GaIr2YCa (Imm2, orthorhombic) by DFT (r2SCAN) (remark: without LO-TO splitting) => highest zone-center phonon 230 cm-1